Simulation summary

compound & symmetry & case & functional & remark & result \\
\hline
hydroxylated α-Al2O3(0001) surface with 15.3 bridging OH groups per nm² & - & band of the bend of OH bonded to two Al (the 2nd highest in wavenumber of 3 such; one mode per cell) at the reacting site before the step O-H* + Hf(MeCp)2Me(OMe) → O-Hf(MeCp)2(OMe)* + CH4, 1.4 nm² cell & PBEsol & such values missed their lab check in r2SCAN+rVV10; less sure, as it couples to atoms that were held & harmonic normal-mode frequency 779 1/cm \\
Cu & Fm-3m & Zr_Cu at the 1/2⟨110⟩ edge dislocation, Burgers vector 1/2⟨110⟩, line along ⟨112⟩, glide plane (111), one defect per 8.7 Å of line & PBEsol & - & nearest-neighbor distance of Zr in the bulk 2.61 Å; Löwdin atomic charge on Zr (bulk) -0.56 e \\